DFT results

Compound  System  Theory  γ_surf [J/m^2]
scheelite-type ScVO4  (001) facet, 13.2 Å thick layer  r2SCAN+D3(BJ)  0.9